First-principles data

At the r2SCAN with a full core hole level, an O atom (neighbours Zn at 1.95 Å (which has 4 O), Zn at 1.97 Å (4 O), Zn at 1.99 Å (4 O), Zn at 2.01 Å (4 O); 2.16 Å from the defect) at an O vacancy (charge +2; the missing O was bonded to 4 Zn; nearest metals Zn at 2.1 Å, Zn at 2.4 Å, Zn at 2.5 Å, Zn at 2.5 Å and Zn at 3.0 Å) in amorphous Ga-Zn-O with Ga:Zn = 1:5 (1 eV broadening, energy scale calibrated to ZnO's measured peak) (remark: not checked against measurements; a learned potential made the glass) shows an O K-edge XAS peak cross-section (1st of 3 peaks) of 1.02 Mb, a X-ray absorption cross-section σ at the 2nd of 3 O K-edge peaks of 0.77 Mb and an oxygen K-edge X-ray absorption cross section at peak 3 of 3 of 0.48 Mb. At the r2SCAN with half a core hole level, an O atom (neighbours Ga at 1.87 Å (which has 4 O), Zn at 1.96 Å (4 O), Zn at 2.02 Å (4 O), Zn at 2.07 Å (4 O)) in amorphous InGaZnO4 of low density (5.53 g/cm³) (defect-free, quenched sample 7, 1 eV broadening, energy scale calibrated to ZnO's measured peak) (remark: not checked against measurements; a learned potential made the glass) shows an O K-edge XAS peak cross-section (1st of 2 peaks) of 1.30 Mb and a X-ray absorption cross-section σ at the 2nd of 2 O K-edge peaks of 0.48 Mb. According to r2SCAN with half a core hole, an O atom (neighbours In at 2.02 Å (which has 5 O), In at 2.06 Å (5 O), In at 2.10 Å (6 O)) in amorphous phase of In-Ga-Zn-O with 3:2:1 cation stoichiometry (defect-free, quenched sample 7, 1 eV broadening, energy scale calibrated to ZnO's measured peak) (remark: not checked against measurements; a learned potential made the glass) has an O K-edge XAS peak cross-section (1st of 4 peaks) of 0.89 Mb, a X-ray absorption cross-section σ at the 2nd of 4 O K-edge peaks of 1.06 Mb, an oxygen K-edge X-ray absorption cross section at peak 3 of 4 of 0.87 Mb and an O K-edge XAS peak cross-section (peak 4 of 4) of 0.47 Mb.